DFT results

freestanding HfO2 thin film with (111) orientation and 5 cation layers derived from the R3 bulk structure, indexed on a 5.1 × 5.1 × 5.1 Å cell, 1×2 cell, with 1 × (O²⁻ added on the positive face and O²⁻ taken off on the negative face) per 88 Å² cell, faces named by its polarization as cut by r2SCAN+rVV10 (remark: not checked against measurements; the film left that phase as it relaxed, and what it became depends on the search) → cation interlayer relaxation Δd_1,2 vs. bulk (counted from the P+ surface) -1.1 %, cation interlayer relaxation Δd_2,3 vs. bulk (counted from the P+ surface) -1.9 %, cation interlayer relaxation Δd_3,4 vs. bulk (counted from the P+ surface) -1.5 %, cation interlayer relaxation Δd_4,5 vs. bulk (counted from the P+ surface) -1.7 %
freestanding ZrO2 membrane with (010) faces and 6 cation layers, derived from the monoclinic P21/c polymorph, adsorbate density 2 HCl/27 Å² on each face by r2SCAN+rVV10 (remark: not checked against measurements) → surface relaxation of the metal-layer spacing d_1,2 compared with the bulk crystal (first layer outermost, mean of both surfaces) -0.2 %, surface relaxation of the metal-layer spacing d_2,3 compared with the bulk crystal (first layer outermost, mean of both surfaces) 0.3 %, surface relaxation of the metal-layer spacing d_3,4 compared with the bulk crystal (first layer outermost, mean of both surfaces) -0.1 %
a free-standing (110) film of 8 cation layers cut from polar orthorhombic (Pca21) Hf0.5Zr0.5O2, polar axis c, Hf and Zr in alternate planes, with 1 × (O replaced by 2 F) on each face per 37 Å² cell by r2SCAN+rVV10 (remark: not checked against measurements) → surface relaxation of the metal-layer spacing d_1,2 compared with the bulk crystal (first layer outermost, mean of both surfaces) -6.3 %, surface relaxation of the metal-layer spacing d_2,3 compared with the bulk crystal (first layer outermost, mean of both surfaces) 2.8 %, surface relaxation of the metal-layer spacing d_3,4 compared with the bulk crystal (first layer outermost, mean of both surfaces) -1.2 %, surface relaxation of the metal-layer spacing d_4,5 compared with the bulk crystal (first layer outermost, mean of both surfaces) 0.6 %